| Formula | System | Method | Remark | Result |
|---|---|---|---|---|
| Ga on Si's site near the interface of amorphous SiO2 on amorphous InGaZnO4 (model 2) | 0.6 Å into the amorphous SiO2 from interface 1, at a site bonded to 4 O | HISS | one site in one model; shallow levels aren't counted | stable charge with the Fermi level at the VBM of amorphous InGaZnO4 0.00 e; stable charge with the Fermi level at the CBM of amorphous InGaZnO4 -1 e |
| N_O defect near the interface between amorphous Al2O3 and the amorphous InGaZnO4 beneath it | at a depth of 0.2 Å in amorphous InGaZnO4 from interface 1 | HSE06 | one site in one model; shallow levels aren't counted; includes a wider rearrangement of the stack; a more oxidized form may be more stable; its depth differs with its charge | stable charge with the Fermi level at the VBM of amorphous InGaZnO4 5 e |
| O-site C with added H close to the a-HfO2/a-InGaZnO4 interface | at a depth of 3.1 Å in amorphous InGaZnO4 from interface 1 | TASK | one site in one model; shallow levels aren't counted; the passivant doesn't stay bonded at the defect; includes a wider rearrangement of the stack; its depth differs with its charge | stable charge with the Fermi level at the VBM of amorphous InGaZnO4 7 e; stable charge with the Fermi level at the CBM of amorphous InGaZnO4 -1 e |